Relaxed structures from a DFT study of the reaction Sr-O + HCl → Sr-Cl + H-O of one molecule with one Sr-O bond in amorphous SrTiO3

They can include metastable forms, forms that only their symmetry keeps from distorting, and reference structures, such as a clean host or a free molecule. Many lattices were held, and may come from another functional. Learned potentials proposed many of the starting structures, and made any amorphous part.

A cell of the film after the gas was taken out (63 O, 21 Sr and 21 Ti atoms), relaxed in r2SCAN+rVV10:
105
Lattice="11.9933 0.1967 -0.0699 0.2008 11.3358 -0.0047 -0.0698 -0.004 11.3715" pbc="T T T"
O 2.805 3.713 0.018
O 0.064 1.831 0.194
O 6.062 4.018 0.166
O 10.29 8.842 0.345
Ti 9.396 10.348 0.534
O 1.138 10.579 0.756
O 6.119 8.277 1.016
Ti 6.374 10.04 0.958
O 8.373 3.336 1.266
Ti 0.006 0.619 1.45
O 6.355 1.499 1.589
O 10.522 11.457 1.676
O 3.257 1.044 1.837
Sr 3.231 9.868 1.784
O 2.128 7.55 1.894
Ti 6.451 3.487 1.973
Sr 10.769 3.881 2.016
O 8.178 10.065 1.958
Sr 8.26 7.249 2.05
O 0.672 5.178 2.169
Sr 4.74 6.719 2.319
Sr 2.296 3.297 2.449
Ti 4.828 1.211 2.647
O 4.711 3.205 2.577
O 5.502 10.679 2.64
Sr 11.78 9.214 2.657
O 6.708 5.189 2.885
O 0.255 1.745 2.967
Sr 8.401 0.944 3.097
Ti 1.625 6.366 3.179
O 9.418 5.42 3.308
O 9.832 8.224 3.489
O 3.096 5.414 3.638
O 4.287 8.664 3.691
O 1.435 10.604 3.723
O 7.023 2.886 3.786
Ti 8.158 4.395 4.071
O 9.495 2.868 4.197
O 7.059 8.153 4.258
Ti 5.829 9.521 4.329
O 0.756 7.38 4.412
Ti 0.954 0.885 4.483
Ti 8.823 9.312 4.516
O 7.463 10.695 4.546
O 4.801 1.274 4.617
O 2.23 2.207 4.676
Sr 5.018 4.291 4.875
O 10.194 10.522 4.922
Sr 10.615 6.573 5.193
O 11.59 4.259 5.263
Sr 2.634 8.957 5.377
Ti 10.563 2.907 5.635
O 11.747 1.475 5.78
O 7.889 4.959 5.762
Ti 3.542 1.464 5.883
O 5.321 9.699 6.049
O 2.247 0.107 6.142
O 9.134 8.558 6.167
O 4.646 6.168 6.333
Sr 6.806 0.783 6.396
O 3.508 3.284 6.666
Sr 6.836 7.478 6.749
Ti 10.24 10.107 6.865
Sr 1.167 3.853 7.135
O 9.678 3.314 7.243
O 6.4 3.204 7.254
O 2.318 7.65 7.337
O 4.525 1.166 7.415
O 12.039 10.494 7.411
O 9.16 11.373 7.427
O 11.557 6.251 7.453
Ti 1.144 0.215 7.697
Ti 8.018 4.147 7.694
Ti 3.798 6.436 7.844
Ti 4.752 3.038 8.058
O 7.949 5.768 8.339
Ti 0.948 6.849 8.282
O 0.766 1.816 8.466
O 4.787 7.71 8.539
O 10.036 9.248 8.536
Sr 4.803 10.169 8.631
O 6.93 11.36 8.647
O 2.089 5.5 8.719
O 4.629 4.829 8.857
O 7.49 8.68 8.902
O 2.302 10.826 8.998
Ti 8.327 10.264 9.081
Sr 10.431 2.205 9.473
O 8.071 3.29 9.48
Sr 9.816 7.049 9.513
O 4.495 2.437 9.759
O 0.368 7.429 9.888
Sr 11.946 9.949 9.958
Sr 6.217 6.985 10.263
O 9.766 11.337 10.302
Sr 6.607 1.49 10.548
Sr 2.441 1.321 10.689
Ti 4.301 4.325 10.738
O 10.223 4.344 10.862
O 7.629 10.358 10.957
Ti 8.462 4.327 11.054
O 4.101 6.028 11.316
O 8.2 6.096 11.258
O 4.961 10.655 11.253
Sr 1.598 5.944 11.353
